First-principles data

Formula, Symmetry, System, Functional, Result
intermetallic La₃Ni₂In₇, Cmmm, -, r2SCAN+Gutzwiller, "mass enhancement by the Gutzwiller approximation 1.00; root-mean-square local moment along one axis by the Gutzwiller approximation, on the most magnetic site 0.63 μB"
intermetallic W₇Cr, Im3̄m, bands: pbesol, PBEsol+Gutzwiller, "mass enhancement by the Gutzwiller approximation 1.04; electronic heat capacity coefficient γ by the Gutzwiller approximation, per formula unit 10.4 mJ/(mol K²); root-mean-square local moment along one axis by the Gutzwiller approximation, on the most magnetic site 1.80 μB"
Ce3CoGe3, Imm2, bands: pbesol, PBEsol+Gutzwiller with no 4f levels on trivalent Ce, "mass enhancement by the Gutzwiller approximation 1.04; electronic heat capacity coefficient γ by the Gutzwiller approximation, per formula unit 11.0 mJ/(mol K²); root-mean-square local moment along one axis by the Gutzwiller approximation, on the most magnetic site 1.30 μB"
strontium nickel niobium oxide (Sr₂NiNbO₆), I4/m, bands: pbesol, PBEsol+Gutzwiller, "mass enhancement by the Gutzwiller approximation 1.27; electronic heat capacity coefficient γ by the Gutzwiller approximation, per formula unit 11.0 mJ/(mol K²); root-mean-square local moment along one axis by the Gutzwiller approximation, on the most magnetic site 1.235 μB"